## W<sub>2</sub>Te<sub>3</sub>S, two-dimensional (2D) nanosheet, biaxial strain ε<sub>∥</sub> = +1.5%
DFT-PBEsol results
strain energy: 5.370 meV/atom
average in-plane stress σ<sub>2D</sub> (+ tensile, − compressive): 1.787 N/m